- zirconium silicate (space group I4₁/amd), complex of a substitutional La impurity at the Zr site and interstitial H, ground-state structure at each charge state q: DFT (r2SCAN) (remark: the pair may not be bound; not checked against measurements) lowest of the three principal elastic dipole components, charge -2, Fermi level pinned to the VBM (positive = lattice dilation) 25.9 eV, elastic dipole tensor, middle principal component, q = -2, E_F at VBM, positive if the defect expands the lattice 28.7 eV, highest principal component of the elastic dipole tensor, P_max (charge state -2, Fermi level at the valence band maximum, positive for expansion of the host) 33.5 eV
- β-silicon nitride, complex of a substitutional Ge impurity at the Si site and a N vacancy, ground-state structure at each charge state q: hybrid DFT (HSE06) (remark: the supercell may bias an open shell's anisotropy; not checked against measurements) algebraically smallest eigenvalue of P_ij, the elastic dipole tensor, in the 0 charge state (positive if the crystal expands) -6.2 eV, intermediate eigenvalue of the elastic dipole tensor in charge state 0 (positive for lattice expansion) 1.7 eV, largest principal value of the elastic dipole tensor in charge state 0 (positive for lattice expansion) 9.8 eV
- wurtzite aluminum nitride (space group P6₃mc), complex of a substitutional Ca impurity at the Al site and a substitutional S impurity at the N site, ground-state structure at each charge state q: DD-r2SCAN (remark: not checked against measurements) lowest of the three principal elastic dipole components, charge +1, Fermi level pinned to the VBM (positive = lattice dilation) 32.1 eV, elastic dipole tensor, middle principal component, q = +1, E_F at VBM, positive if the defect expands the lattice 32.2 eV, highest principal component of the elastic dipole tensor, P_max (charge state +1, Fermi level at the valence band maximum, positive for expansion of the host) 33.4 eV
- zinc blende indium phosphide, complex of a substitutional N impurity at the P site and a P-on-In antisite defect, ground-state structure at each charge state q: hybrid DFT (HSE06) algebraically smallest eigenvalue of P_ij, the elastic dipole tensor, in the 0 charge state (positive if the crystal expands) -18.4 eV, intermediate eigenvalue of the elastic dipole tensor in charge state 0 (positive for lattice expansion) -18.4 eV, largest principal value of the elastic dipole tensor in charge state 0 (positive for lattice expansion) 1.1 eV
- alpha-alumina (space group R3̄c), complex of a substitutional C impurity at the O site and a substitutional C impurity at the O site, ground-state structure at each charge state q: DD-r2SCAN (remark: not checked against measurements) lowest of the three principal elastic dipole components, charge +2, Fermi level pinned to the VBM (positive = lattice dilation) 8.0 eV, elastic dipole tensor, middle principal component, q = +2, E_F at VBM, positive if the defect expands the lattice 16.4 eV, highest principal component of the elastic dipole tensor, P_max (charge state +2, Fermi level at the valence band maximum, positive for expansion of the host) 33.0 eV
- fluorite calcium fluoride, complex of a substitutional Na impurity at the Ca site and a F vacancy, ground-state structure at each charge state q: DFT (r2SCAN) (remark: the supercell may bias an open shell's anisotropy; not checked against measurements) lowest of the three principal elastic dipole components, charge +1, Fermi level pinned to the VBM (positive = lattice dilation) -2.9 eV, elastic dipole tensor, middle principal component, q = +1, E_F at VBM, positive if the defect expands the lattice 1.8 eV, highest principal component of the elastic dipole tensor, P_max (charge state +1, Fermi level at the valence band maximum, positive for expansion of the host) 2.3 eV
- monoclinic zirconia (space group P2₁/c), complex of a substitutional Ti impurity at the Zr site and a substitutional Y impurity at the Zr site, ground-state structure at each charge state q: hybrid DFT (HSE06) (remark: the pair may not be bound; the supercell may bias an open shell's anisotropy; not checked against measurements) lowest of the three principal elastic dipole components, charge -2, Fermi level pinned to the VBM (positive = lattice dilation) 1.5 eV, elastic dipole tensor, middle principal component, q = -2, E_F at VBM, positive if the defect expands the lattice 3.4 eV, highest principal component of the elastic dipole tensor, P_max (charge state -2, Fermi level at the valence band maximum, positive for expansion of the host) 12.6 eV
- diamond cubic silicon (space group Fd3̄m), complex of In at a substitutional site and Sb at a substitutional site, ground-state structure at each charge state q: DFT (r2SCAN) algebraically smallest eigenvalue of P_ij, the elastic dipole tensor, in the 0 charge state (positive if the crystal expands) 12.8 eV, intermediate eigenvalue of the elastic dipole tensor in charge state 0 (positive for lattice expansion) 14.3 eV, largest principal value of the elastic dipole tensor in charge state 0 (positive for lattice expansion) 14.3 eV